{"formula": "Cu₂CdSiTeSe₃", "sg": "Cm, no. 8", "xc": "r2SCAN shifted to the HSE06 gap", "refractive index at 589 nm for light polarized along b": 3.11, "n(589 nm) at 6° from the a axis": 3.18, "refractive index at 589 nm nearly normal to the ab plane": 3.23}
{"formula": "ThCuPO", "sg": "P4/nmm, no. 129", "xc": "DFT (r2SCAN)", "Th 6d orbital occupancy per atom": 1.9, "centroid of the occupied Th 6d PDOS (E_F = 0) [eV]": -5.06, "Th 5f orbital occupancy per atom": 0.7, "centroid of the occupied Th 5f PDOS (E_F = 0) [eV]": -3.71, "Cu 3d orbital occupancy per atom": 9.7, "centroid of the occupied Cu 3d PDOS (E_F = 0) [eV]": -3.57}